Within DFT-LDA, Cl on the Te site (Cl_Te) in PtSeTe (P3m1, #156) (1 of 9 replaced) is found to have a D(E) averaged from about 0.4 eV below to about 0.4 eV above E_F of 0.371 states/eV per atom.

Al6Fe (Cmcm, #63) was studied in revTPSS, where its D(E) averaged from about 0.4 eV below to about 0.4 eV above E_F equals 0.333 states/eV per atom.

Within LAK, Ga substituting for Al in Nb3AlC2 (P63/mmc) (25% Ga) is found to have a D(E) averaged from about 0.4 eV below to about 0.4 eV above E_F of 0.279 states/eV per atom.

Within DFT-LDA, TaNbAl6 (P4/mmm) is found to have a D(E) averaged from about 0.4 eV below to about 0.4 eV above E_F of 0.172 states/eV per atom.

Cs2TeSeO8 (I-4m2) was studied in DFT (PBEsol), where its D(E) averaged from about 0.4 eV below to about 0.4 eV above E_F equals 0.811 states/eV per atom.

Within DFT (PBE), Fe (Fmmm, #69) (ε_biaxial = -1.2%, strain plane (110)) is found to have a D(E) averaged from about 0.4 eV below to about 0.4 eV above E_F of 1.292 states/eV per atom and a highest spin moment of any atom of 1.509 μ_B. Experimentally, unstrained Fe (γ (fcc)) has an ordered moment of 0.7 μB (for Fe, precipitates in fcc copper, 1.5-4.6 K, neutron diffraction).

Within PBE+D3(BJ), InSbTe3 (R3m) is found to have a D(E) averaged from about 0.4 eV below to about 0.4 eV above E_F of 0.265 states/eV per atom.

PtAg (P4/mmm, #123) was studied in DFT (r2SCAN) (remark: doubtful), where its D(E) averaged from about 0.4 eV below to about 0.4 eV above E_F equals 0.568 states/eV per atom.